GeO3Sr (P6_3/mmc) was studied in r2SCAN, where its density equals 5.90 g/cm³, its energy above competing phases equals 97 meV/atom and its cohesive energy equals 5.26 eV/atom. In the lab, GeO3Sr (triclinic, P-1) shows a density of 4.47 g/cm³ (direct density measurement).